Simulation summary

v2-sregTM gives Rh2PdAl in P4/mmm a DOS within ~0.2 eV of E_F of 0.748 states/eV per atom and a mean carrier speed at the Fermi energy of 4.395 10⁵ m/s.

r²SCAN+rVV10 predicts that 1T-silicon ditelluride in P-3m1 (remark: doubtful) has a DOS within ~0.2 eV of E_F of 0.402 states/eV per atom.